| formula | space group | theory | remark | E_form [eV/atom] |
|---|---|---|---|---|
| Al₂As₃Ga₂N | Cm | r²SCAN | - | -0.51 |
| AuCoS₂ | R3̄m | r²SCAN | - | -0.46 |
| MoSSe₅Ti₂ | P3m1 | rev-vdW-DF2 | - | -0.97 |
| ordered Cd₀.₅Hg₀.₅BeS₂ | I4̄2m | TPSS | doubtful: it includes the strain energy of another functional's geometry | -0.64 |